{"compound": "Cl adatom on Si-terminated TaSi2(10-12)", "method": "optB88-vdW//rev-vdW-DF2", "remark": "the same calculation in rev-vdW-DF2 missed its lab check", "E_ads (negative if bound) [eV]": -3.57, "formation energy ΔEf with respect to gaseous HCl and H2 [eV]": -1.37}
{"compound": "hexafluoroacetylacetone (enol) adsorbed on amorphous SiO2 with 2.1 OSiMe3 and 2.1 OH per nm²", "system": "molecular adsorption, coverage 0.69 nm⁻²", "method": "rev-vdW-DF2//r2SCAN+rVV10", "remark": "not checked against measurements; one small patch, and a learned potential made the glass; the surface is metastable, as it has a lower form", "adsorption energy E_ads (negative = exothermic) [eV]": -0.52}